| Crystal | Symmetry | Functional | Compression modulus [GPa] | measured |
|---|---|---|---|---|
| Ga2Sr2BaGe2 | Immm, orthorhombic | r2SCAN | 44 | - |
| BiRhHf | F-43m, cubic | r2SCAN | 139 | - |
| Cu5PdY6 | Cmmm, orthorhombic | r2SCAN | 78 | - |
| BaSrGeO4 | P212121 | r2SCAN | 79 | - |
| BaN6 | P2_1/m, monoclinic | r2SCAN | 39 | bulk modulus = 42 GPa |
| DySCl | P2_1/c, monoclinic | r2SCAN | 60 | - |
| SrAg2F4 | C2/m | r2SCAN | 20 | - |
| MnZnMg2O4 | I-42m, tetragonal | r²SCAN+U | 130 | - |
| ZnPtRhTa | I-4m2, tetragonal | r2SCAN | 242 | - |
| Zr3Co | Cmcm | r2SCAN | 100 | - |
| BiPd2Ti | P4/mmm, tetragonal | r2SCAN | 119 | - |
| RuCoSr3O6 | C2/c, monoclinic | r²SCAN+U | 113 | - |
| MoSnGaO6 | P4_2nm, tetragonal | r²SCAN+U | 227 | - |
| α-Mo3Bi2O12 | - | r2SCAN | 53 | - |
| Cu5Se4O12Cl2 | P2_1/c, monoclinic | r2SCAN | 38 | - |
| ordered LaGe0.25Si0.75 | Cm, monoclinic | r2SCAN | 65 | - |
| ScSe2 | C2/m | r2SCAN | 44 | - |
| In3Pd4Y | P4/mmm, tetragonal | r2SCAN | 121 | - |
| BaC2O4 | P-1, triclinic | r2SCAN | 43 | - |
| Sc2CuAl3 | R-3m | r2SCAN | 101 | - |
| Be2BO3I | R-3c, rhombohedral | r2SCAN | 85 | - |
| Zr4Zn | I4/m | r2SCAN | 92 | - |
| ZrNi5Si2 | Immm | r2SCAN | 195 | - |
| ZnSiSb2 | I-42d | r²SCAN+rVV10 | 60 | - |